Computed values

* Ca4PbGeO8 (Cmmm): SevenNet-l3i5 (machine-learned potential) (remark: doubtful: the cell and its end members may not have kept one structure) excess enthalpy over a mechanical mixture of I4/mmm Ca2GeO4 and I4/mmm Ca2PbO4 12.39 meV per atom